According to PBEsol, Y2CN2O2 (P-3m1) has a cell volume per atom of 13.7 Å³/atom. According to HISS+SOC, tetragonal BaPtSn₃ (I4mm, no. 107) has a calculated band gap of 0.00 eV. According to PBEsol, orthorhombic AuLi (Pmma, no. 51) has a cell volume per atom of 14.6 Å³/atom. At the ωB97X level, monoclinic Na₂CuAg₃Cl₆ (C2, no. 5) (-1.2% biaxial strain in the (100) plane) shows a calculated direct band gap of 7.443 eV.